Simulation summary

Q: What does HSE06 ΔSCF on r2SCAN+rVV10 geometries give for a surface O atom (bonded to H and Si, and to Al of the adsorbate; level with the adsorbate-free surface's top heavy atom) beside intact adsorbed AlHMe2 on (101)-oriented α-cristobalite SiO2 with a single-silanol surface concentration of 4.9 × 10¹⁴ cm⁻² (surface coverage 0.61 nm⁻²) (remark: its lab check passed, but had no case like this)?
A: The O 1s XPS binding energy referred to the vacuum level of the surface before adsorption and calibrated to a single measured peak is 539.88 eV and the O 1s relative binding energy (substrate line set to zero) is 1.93 eV.

Q: What does LAK on r2SCAN geometries give for interstitial H (charge 0; as H on metal; nearest metals Zn at 1.8 Å, Zn at 2.0 Å, In at 2.2 Å, Zn at 3.1 Å and Zn at 3.1 Å) in amorphous InZnO_x (In/Zn = 1/2) (remark: not checked against measurements; a learned potential made the glass; the structure isn't a minimum in HSE06; this form is never the stable one in HSE06)?
A: The standard deviation of the full EPR spectrum due to In, Ga and H hyperfine splittings is 19.9 mT, the RMS field spread σB of the whole In, Ga and H EPR hyperfine pattern about its center of gravity (largest single-nucleus contribution excluded) is 12.0 mT and the participation ratio P of the spin distribution (~160-atom cell, whole cell = 1) is 0.059.

Task: estimate the rev-vdW-DF2//r2SCAN+rVV10 result for the reaction Ru(EtCp)* + H2 → RuH* + EtCpH on amorphous Si3N4 with 4.3 NH2 and 4.3 NH per nm², carrying the product of N-H* + Ru(EtCp)(dmpd) → N-Ru(EtCp)* + Hdmpd (lateral cell area: 1.16 nm²) (remark: not checked against measurements; a lower path may exist; its edge-sharing tetrahedra may be unusually reactive; one patch of a glass that a learned potential made; the precursor's own reaction is doubtful; the reference surface relaxed to a lower form; the slab has a lower form; the surface rearranged as it relaxed).
Answer: transition-state energy relative to the separated reactants 0.68 eV

Task: estimate the LAK on r2SCAN geometries result for an O atom (bonded to 3 In and 1 Zn; 3.68 Å from the defect) at an O vacancy holding one H (charge +1; as H on metal; the missing O was bonded to 1 In, 2 Ga and 1 Zn; nearest metals Ga at 1.8 Å, Zn at 2.0 Å, Ga at 2.3 Å, In at 2.6 Å and In at 3.3 Å) in amorphous 2:1:3 indium-gallium-zinc oxide (remark: such values missed their lab check; a learned potential made the glass).
Answer: ¹⁷O C_Q 2.66 MHz

Q: What does r2SCAN on HSE06 geometries give for a substitutional Pd atom (Pd(Si)) in diamond cubic Si [Fd-3m, #227] (charge +1, spin 1/2, about C3v symmetry, nucleus: Si with 4 Si at 2.35 to 2.36 Å, 5.85 Å from the atom with the most spin, mean of 3 alike) (remark: the isotropic part lacks core polarization)?
A: The isotropic part of the ²⁹Si hyperfine tensor is -8.31 MHz and the anisotropic HF interaction constant b for ²⁹Si (defined by A∥ = a + 2b) is -1.66 MHz.

Q: What does B2GP-PLYP-D3(BJ)//ωB97X-D3(BJ) give for the gas-phase dissociative ionization e⁻ + SiCl2(NHtBu) → SiCl2 + NHtBu⁺ (rearranged) + 2 e⁻ (remark: not checked against measurements)?
A: The thermochemical reaction threshold ΔE(0 K) is 7.54 eV.

Q: What does ωB97X-D3(BJ) give for gaseous MoO2Cl(NH2) (name: amidochlorodioxomolybdenum)?
A: The energy of zero-point vibrations is 0.925 eV, the lowest harmonic wavenumber ν̃_min is 166 cm-1 and the harmonic wavenumber of the highest-frequency mode is 3686 cm-1.

Task: estimate the LAK on r2SCAN geometries result for an O atom (bonded to 2 In, 1 Ga and 1 Zn at 1.89 to 2.19 Å) in low-density amorphous InGaZnO4 (4.75 g/cm³) (pristine structure from quench run 3) (remark: such values missed their lab check; a learned potential made the glass).
Answer: ¹⁷O C_Q -2.84 MHz

Q: What does ωB97X-D3(BJ) give for gaseous AsO2⁻ (singlet, anion of: arsenic dioxide)?
A: The energy of zero-point vibrations is 0.138 eV.

Q: What does r²SCAN give for N on O's site next to W on In's site in bixbyite In2O3 [Ia-3] (charge +2, on the In site with 6 O at 2.13 to 2.23 Å) (remark: such values missed their lab check, which had only other elements)?
A: The ΔEB(In 3d) w.r.t. perfect bulk (initial-state approx., 1 atom, 2.8 Å from defect center) is 0.84 eV, the indium 3d initial-state core-level shift (CLS) in binding energy with respect to the pristine crystal, for the one atom with the lower value among 2 inequivalent types 3.0 Å from the center of the defect is 0.62 eV, the initial-state ΔEB(In 3d) w.r.t. perfect crystal (one atom at r = 3.0 Å from defect center, higher-valued of 2 site types at this r) is 0.69 eV, the ΔEB(In 3d) w.r.t. perfect bulk (initial-state approx., 1 atom, 3.7 Å from defect center) is 0.87 eV, the ΔEB(In 3d) w.r.t. perfect bulk (initial-state approx., 1 atom, 3.9 Å from defect center) is 0.77 eV and the ΔEB(In 3d) w.r.t. perfect bulk (initial-state approx., 1 atom, 4.3 Å from defect center) is 0.82 eV.

Task: estimate the RPBE result for Mn on Cu's site in Cu [Fm-3m] (remark: the same calculation in PBEsol missed its lab check).
Answer: isotropic elastic dipole (positive for lattice expansion) 2.2 eV

Q: What does r2SCAN+rVV10 give for the reaction Ga(CH3)3(g) → Ga(CH3)2* + CH3* (dissociative adsorption; Ga(CH3)2 goes to the N atom and CH3 to the Ga atom) at two bonded surface atoms (bare Ga and bare N) on clean GaN(10-10) surface under −3.0% in-plane strain (1.24 nm² slab cell) (remark: not checked against measurements)?
A: The adsorption energy prior to reaction, negative for binding is -1.84 eV and the product energy referenced to the separated reactants is -2.69 eV.

Task: estimate the a collision-limit estimate on ωB97M-V//PBE0-D3(BJ) result for the gas-phase reaction V(NtBu)Et3 → V(NtBu)Et2 + Et (remark: not checked against measurements).
Answer: upper bound on log10(k∞/s⁻¹) at 200 °C -3.2, upper bound on log10(k∞/s⁻¹) at 300 °C 0.8 and upper bound on log10(k∞/s⁻¹) at 400 °C 3.5

Q: What does ωB97X-D3(BJ) give for the gas-phase abstraction Ru(dmpd)2 + H → Ru(CH3C(CH2)CHC(CH2)CH2)(dmpd) + H2 (dmpd: 2,4-dimethylpentadienyl)?
A: The first product's Hirshfeld charge on ruthenium is 0.44 e, the bond length d_H-H (new bond in product 2) is 0.76 Å and the bond order (Mayer) of the H-H bond created in the second product is 1.00.

Q: What does r2SCAN+rVV10 give for a free-standing SnO2(100) thin film (rutile, P42/mnm, 10 cation layers) (clean surface) (remark: not checked against measurements)?
A: The surface excess stress parallel to the cell edge of length 3.20 Å (positive values indicate tension) is 4.86 N/m, the tension-positive surface stress at right angles to the cell's 3.20 Å side is -0.14 N/m and the abs. shear surface stress (along the 3.20 Å cell axis) is 0.00 N/m.

Task: estimate the CCSD(T)//ωB97X-D3(BJ) result for SeS(g) + e⁻ → Se(g) + S⁻(g) (remark: not checked against measurements).
Answer: thermochemical reaction threshold ΔE(0 K) 1.65 eV